Computed values

Within HSEsol, PtPdSe4 (space group P2_1/c, No. 14) (-1% uniaxial strain along [001]) is found to have a theoretical band gap of 0.90 eV.